{"compound": "A-La2O3", "system": "Y-Zr pair (Y_{La}–Zr_{La}), defect charge of -1", "method": "r2SCAN", "remark": "such values missed their lab check, which had only other elements", "mean initial-state La 3d binding energy shift of 2 atoms at 3.1 Å from the defect centre, relative to the pristine crystal [eV]": -0.09, "initial-state ΔEB(La 3d) w.r.t. perfect crystal (avg. of 2 atoms at r = 4.5 Å from defect center, lower-valued of 2 site types at this r) [eV]": -0.29, "La 3d BE shift vs. defect-free bulk in the initial-state approximation (single atom 4.5 Å from the defect centre, higher-valued of 2 environments at this distance) [eV]": -0.22}